Calculated properties

ordered Hf0.5Zr0.5O2 (Pc), point defect Mn_Hf, polar orthorhombic phase, Hf and Zr in alternate (001) planes, charge +1, spin 2, about C1 symmetry, nucleus: O with 1 Mn at 1.97 Å, 1 Zr at 2.41 Å and 1 Hf at 2.51 Å, 1.97 Å from the atom with the most spin | r2SCAN on HSE06 geometries (remark: a state with opposed spins is lower; the ground state is unsure; in a test radical the isotropic part was over 25% off the all-electron value) | ¹⁷O Fermi contact term -23.5 MHz | A_dip(¹⁷O) (A∥ = A_iso + 2A_dip) -27.5 MHz